gaseous MoCl4(OiPr)⁺, singlet, cation of: tetrachloro(isopropoxo)molybdenum by ωB97X-D3(BJ) (remark: the ion is at best metastable) -> shortest distance from the central molybdenum atom to a ligand chlorine atom 2.178 Å, maximum centre-to-ligand Mo–Cl distance 2.233 Å, Mo–O interatomic distance 1.758 Å, smallest chlorine–molybdenum–chlorine angle 85 deg, maximum Cl-Mo-Cl angle 123 deg, smallest Cl–Mo–O valence angle 84 deg
gaseous MoCl4(NCMe), name: (acetonitrile)tetrachloromolybdenum by ωB97X-D3(BJ) -> shortest distance from the central molybdenum atom to a ligand chlorine atom 2.248 Å, maximum centre-to-ligand Mo–Cl distance 2.275 Å, Mo–N interatomic distance 2.217 Å, smallest chlorine–molybdenum–chlorine angle 96 deg, maximum Cl-Mo-Cl angle 119 deg, smallest Cl–Mo–N valence angle 84 deg
gaseous MoCl5(NHMe), name: pentachloro(methylamido)molybdenum by ωB97X-D3(BJ) -> shortest distance from the central molybdenum atom to a ligand chlorine atom 2.266 Å, maximum centre-to-ligand Mo–Cl distance 2.318 Å, Mo–N interatomic distance 1.917 Å, smallest chlorine–molybdenum–chlorine angle 83 deg, maximum Cl-Mo-Cl angle 171 deg, smallest Cl–Mo–N valence angle 84 deg
gaseous MoCl4(OiPr) by PBE0-D3(BJ) -> closest Mo-Cl separation between the central atom and its ligands 2.252 Å, longest Mo–Cl coordination distance at the Mo center 2.324 Å, Mo-O bond length (central atom to ligand) 1.767 Å, intrinsic atomic orbital (IAO) charge of the central Mo atom 1.36 e, net atomic charge of the central molybdenum atom by Bader partitioning 2.23 e
gaseous MoCl5(NMe2) by PBE0-D3(BJ) -> closest Mo-Cl separation between the central atom and its ligands 2.299 Å, longest Mo–Cl coordination distance at the Mo center 2.311 Å, Mo-N bond length (central atom to ligand) 1.948 Å, intrinsic atomic orbital (IAO) charge of the central Mo atom 1.30 e, net atomic charge of the central molybdenum atom by Bader partitioning 2.31 e